DFT results

Within DFT (r2SCAN), trigonal thallium platinum selenide TlPt$_{2}$Se$_{3}$ in P$\bar{3}$m1 is found to have a high-frequency dielectric constant of 19.96. Li2TiWO6 in R3 was studied in DFT (r2SCAN), where its high-frequency dielectric constant equals 5.16, its frequency of the softest optical mode at the Brillouin-zone center equals 161 cm⁻¹, its highest zone-centre phonon wavenumber with the longitudinal-optical (LO) correction equals 926 cm⁻¹ and its mean polar phonon frequency equals 202 cm⁻¹. rhombohedral potassium gold arsenide K$_{3}$Au$_{3}$As$_{2}$ in R$\bar{3}$m was studied in DFT (r2SCAN), where its high-frequency dielectric constant equals 8.75. cubic elpasolite Cs$_{2}$F$_{6}$KY was studied in hybrid DFT (HSE06), where its high-frequency dielectric constant equals 2.06, its frequency of the softest optical mode at the Brillouin-zone center equals -52 cm⁻¹ and its highest zone-centre phonon wavenumber with the longitudinal-optical (LO) correction equals 478 cm⁻¹. monoclinic lithium molybdenum oxide Li$_{2}$MoO$_{4}$ in C2/c was studied in DFT (r2SCAN), where its high-frequency dielectric constant equals 4.00. Within DFT (r2SCAN), monoclinic CaP$_{2}$Se$_{6}$Sn in P2$_{1}$ is found to have a high-frequency dielectric constant of 7.78, a frequency of the softest optical mode at the Brillouin-zone center of 36 cm⁻¹ and a highest zone-centre phonon wavenumber with the longitudinal-optical (LO) correction of 478 cm⁻¹. BaLaAgCl6 in P-6 was studied in DFT (PBEsol), where its high-frequency dielectric constant equals 3.97, its frequency of the softest optical mode at the Brillouin-zone center equals 24 cm⁻¹ and its highest zone-centre phonon wavenumber with the longitudinal-optical (LO) correction equals 233 cm⁻¹. Within hybrid DFT (HSE06), cubic barium beryllium fluoride Ba$_{2}$BeF$_{6}$ in Fm$\bar{3}$m is found to have a high-frequency dielectric constant of 2.39, a frequency of the softest optical mode at the Brillouin-zone center of 88 cm⁻¹ and a highest zone-centre phonon wavenumber with the longitudinal-optical (LO) correction of 607 cm⁻¹. Within DFT (r2SCAN), tetragonal IN$_{3}$Rb$_{2}$ in P4/mbm is found to have a high-frequency dielectric constant of 2.80. Within DFT (r2SCAN), orthorhombic sodium gold sulfide NaAuS$_{2}$ in Amm2 is found to have a high-frequency dielectric constant of 6.24, a frequency of the softest optical mode at the Brillouin-zone center of 81 cm⁻¹ and a highest zone-centre phonon wavenumber with the longitudinal-optical (LO) correction of 358 cm⁻¹. Within DFT (r2SCAN), RbLi2LaF6 in P4/mmm is found to have a high-frequency dielectric constant of 2.46, a frequency of the softest optical mode at the Brillouin-zone center of 59 cm⁻¹, a highest zone-centre phonon wavenumber with the longitudinal-optical (LO) correction of 529 cm⁻¹ and a mean polar phonon frequency of 74 cm⁻¹. triclinic scandium molybdenum oxide ScMoO$_{4}$ in P$\bar{1}$ was studied in DFT (r2SCAN), where its high-frequency dielectric constant equals 6.80. Within DFT (r2SCAN), rhombohedral potassium copper phosphide K$_{3}$Cu$_{3}$P$_{2}$ in R$\bar{3}$m is found to have a high-frequency dielectric constant of 6.94. Within DFT (r2SCAN), Bi(C2O4)F in C2/m is found to have a high-frequency dielectric constant of 3.17, a frequency of the softest optical mode at the Brillouin-zone center of 74 cm⁻¹ and a highest zone-centre phonon wavenumber with the longitudinal-optical (LO) correction of 1738 cm⁻¹. tetragonal sodium yttrium fluoride NaYF$_{4}$ in P4/mmm was studied in DFT (r2SCAN), where its high-frequency dielectric constant equals 2.17, its lowest optical phonon frequency equals 161 cm⁻¹, its highest zone-centre phonon wavenumber with the longitudinal-optical (LO) correction equals 484 cm⁻¹ and its Na vibrational wavenumber (in phase with its own images) equals 195 cm⁻¹. monoclinic lutetium molybdenum oxide Lu$_{2}$MoO$_{6}$ in C2/c was studied in DFT (r2SCAN), where its high-frequency dielectric constant equals 4.60, its frequency of the softest optical mode at the Brillouin-zone center equals 72 cm⁻¹ and its highest zone-centre phonon wavenumber with the longitudinal-optical (LO) correction equals 880 cm⁻¹. monoclinic mercury tantalum oxide Hg$_{2}$Ta$_{2}$O$_{7}$ in C2/c was studied in DFT (r2SCAN), where its high-frequency dielectric constant equals 5.95, its frequency of the softest optical mode at the Brillouin-zone center equals -52 cm⁻¹ and its highest zone-centre phonon wavenumber with the longitudinal-optical (LO) correction equals 946 cm⁻¹. Within DFT (r2SCAN), orthorhombic barium neodymium gallium oxide BaNdGaO$_{4}$ in P2$_{1}$2$_{1}$2$_{1}$ is found to have a high-frequency dielectric constant of 4.06, a frequency of the softest optical mode at the Brillouin-zone center of 65 cm⁻¹, a highest zone-centre phonon wavenumber with the longitudinal-optical (LO) correction of 709 cm⁻¹ and a mean polar phonon frequency of 155 cm⁻¹. Ra2LaI4Br3 in P21 was studied in DFT (r2SCAN), where its high-frequency dielectric constant equals 4.04. ZrCl4 in Cmmm was studied in DFT (r2SCAN), where its high-frequency dielectric constant equals 3.32. rhombohedral lithium beryllium fluoride LiBeF$_{3}$ in R$\bar{3}$ was studied in DFT (r2SCAN), where its high-frequency dielectric constant equals 1.48. orthorhombic rubidium silver niobium telluride Rb$_{2}$AgNbTe$_{4}$ in Fddd was studied in DFT (r2SCAN), where its high-frequency dielectric constant equals 5.95. Within DFT (r2SCAN), monoclinic potassium scandium vanadium oxide K$_{3}$Sc$_{2}$V$_{3}$O$_{12}$ in C2/c is found to have a high-frequency dielectric constant of 3.45, a lowest optical phonon frequency of 60 cm⁻¹, a highest zone-centre phonon wavenumber with the longitudinal-optical (LO) correction of 984 cm⁻¹ and a width of the negative-permittivity region between 770 and 1250 cm⁻¹ of 66 cm⁻¹. Within DFT (r2SCAN), rhombohedral potassium fluoride KF$_{3}$ in R$\bar{3}$m is found to have a high-frequency dielectric constant of 2.56.